First-principles data

Be2Nb2O7 (P-1) by HSE06 -> computed bandgap 4.57 eV
NaLiYScSeS3 (R-3m) by HSE06 -> computed bandgap 2.39 eV